{"formula": "GdBi", "sg": "Fm-3m", "xc": "r²SCAN", "incompressibility [GPa]": 56}
{"formula": "AlGeTe", "sg": "R-3m", "case": "(0001) surface", "xc": "r2SCAN+rVV10", "electron affinity χ from a semilocal functional [eV]": 3.63, "depth of the valence band maximum below the vacuum level in semilocal DFT [eV]": 4.46}
{"formula": "Al(SO4)F", "sg": "P-1", "xc": "r2SCAN+rVV10", "conduction-band density of states effective mass [m₀]": 0.53, "hole DOS mass [m₀]": 11.35, "smallest vertical gap to the next band up among states near the conduction band edge [eV]": 1.75, "electron effective mass in the lightest direction [m₀]": 0.50, "m*_e along the heaviest axis [m₀]": 0.58, "energy separation between the CBM and the opposite-spin conduction band edge [eV]": 0.00}
{"formula": "Ti5Ge2Si2", "sg": "#64", "case": "(100) surface", "xc": "r²SCAN", "surface energy σ [J/m2]": 1.42}
{"formula": "HfTaN", "sg": "P-3m1", "xc": "r²SCAN", "formation energy [eV/atom]": -1.19}
{"formula": "Mg12HgZn23O36", "sg": "#8", "xc": "r2SCANh", "volume [Å³ per atom]": 11.8}
{"formula": "La3Ga5O12", "sg": "#230", "case": "Cr replacing Ga", "xc": "r2SCAN, against HSE06's band edges", "donor ionization energy [eV]": 3.00, "deepest defect level measured from the nearest band edge [eV]": 1.77}
{"formula": "As2SeS2", "sg": "#14", "case": "antisite Se on the As sublattice", "xc": "the study of a defect in HSE06 (with r2SCAN+rVV10's lattice and size correction)", "donor level below the CBM (HSE06) [eV]": 0.98, "E_A − E_VBM of the defect (HSE06) [eV]": 0.94, "HSE06-calculated depth ΔE of the deepest defect level from the closer of E_c and E_v [eV]": 0.89}
{"formula": "Hf2ZrO", "sg": "Cc", "xc": "r²SCAN", "total magnetic moment per atom [Bohr magnetons per atom]": 0.00}
{"formula": "Hf3CSb", "sg": "#63", "case": "(010) surface", "xc": "BEEF-vdW, on RPBE's structures", "energy of adsorption E_ad of hydrogen at the BEEF-vdW level [eV]": -0.92}
{"formula": "Co6H", "sg": "#162", "xc": "r²SCAN", "total magnetic moment per atom [Bohr magnetons per atom]": 1.49}
{"formula": "La2Ir2Cu", "sg": "#71", "xc": "r²SCAN", "formation energy [eV/atom]": -0.62}
{"formula": "Sr3TcO6", "sg": "#14", "xc": "r²SCAN", "calculated energy band gap [eV]": 0.00}
{"formula": "Y2PtGe", "sg": "#11", "case": "(100) surface", "xc": "PBEsol", "surface energy σ [J/m2]": 1.00}
{"formula": "La2Cu2Al", "sg": "P4/mbm", "case": "(201) surface", "xc": "r2SCAN+rVV10", "WF [eV]": 3.35}
{"formula": "Bi2Ge3O9", "sg": "#176", "xc": "HSEsol", "formation energy [eV/atom]": -1.60}
{"formula": "HfTaPd6", "sg": "P63/mmc", "xc": "r²SCAN", "total magnetic moment per atom [Bohr magnetons per atom]": 0.00}
{"formula": "Sr2TeF2", "sg": "#164", "xc": "r²SCAN", "total magnetic moment per atom [Bohr magnetons per atom]": 0.00}
{"formula": "ZnAl2GeN4", "sg": "#121", "case": "neutral missing N atom", "xc": "r²SCAN", "vacancy-induced Δμ_tot [μ_B]": 1}
{"formula": "CuHgTe2", "sg": "#122", "case": "(102) surface", "xc": "r²SCAN", "remark": "on (102), next to Te", "r²SCAN barrier height E_b for dissociative chemisorption of gaseous H2 [eV]": 0.831, "r2SCAN TS energy for H2 dissociation relative to the gas-phase molecule and clean surface [eV]": 0.83, "final-state energy for H2 dissociation onto adjacent sites (r2SCAN) [eV]": 0.08}
{"formula": "MgP2O6", "sg": "#15", "xc": "HSE06", "calculated direct band gap [eV]": 7.89, "volumetric mass density [g/cm3]": 2.95, "energy relative to competing phases [meV atom⁻¹]": -33, "measured": "MgP2O6 (amorphous): density = 2.43 g/cm³ (melt-quenched glass)"}
{"formula": "TiSeS", "sg": "#11", "xc": "r2SCAN+D4", "volumetric mass density [g/cm3]": 4.17, "energy relative to competing phases [meV atom⁻¹]": 0, "N(E_F) [per eV per atom]": 0.07}
{"formula": "Co2Ni3", "sg": "#166", "xc": "r²SCAN", "volumetric mass density [g/cm3]": 9.22, "energy relative to competing phases [meV atom⁻¹]": 26, "atomization energy per atom [eV/atom]": 4.68, "N(E_F) [per eV per atom]": 0.97, "measured": "Co0.4Ni0.6 (alloy, Fm-3m): density = 9 g/cm³ (film, electrodeposited)"}
{"formula": "ScPdP", "sg": "#62", "case": "(210) surface", "xc": "RPBE", "RPBE E_ads(N2, molecular) [eV]": -0.22}
{"formula": "Sr3GeS4", "sg": "#160", "xc": "r2SCAN+rVV10", "volume [Å³ per atom]": 26.4}
{"formula": "CsAs3O8", "sg": "#15", "xc": "HSE06", "calculated energy band gap [eV]": 4.70}
{"formula": "KLiSe", "sg": "#129", "xc": "DD-r2SCANH with spin-orbit coupling", "calculated energy band gap [eV]": 4.60}
{"formula": "Ca6ZrSe8", "sg": "#225", "xc": "r2SCAN+rVV10", "volume [Å³ per atom]": 26.8}
{"formula": "Cu3AsSe2S2", "sg": "C2", "xc": "HSE06", "calculated direct band gap [eV]": 0.37, "calculated E_gap with SO coupling [eV]": 0.23}
{"formula": "RbAg3Cu4Al8Te16", "sg": "#82", "xc": "HSEsol", "calculated E_gap with SO coupling [eV]": 1.76, "volumetric mass density [g/cm3]": 5.17, "energy relative to competing phases [meV atom⁻¹]": 75}
{"formula": "Sc2Hf3N4", "sg": "#164", "case": "(10-12) surface", "xc": "r²SCAN", "surface energy σ [J/m2]": 1.95}
{"formula": "KNd2NbO6", "sg": "#14", "case": "(011) surface, against: TiO2", "xc": "HSE06, as a correction to r2SCAN+rVV10", "remark": "about 0.7 eV more on a face of like energy; 4f levels left out", "HSE06 depth of the valence band maximum below the vacuum level [eV]": 4.75, "HSE06 electron affinity [eV]": -0.49}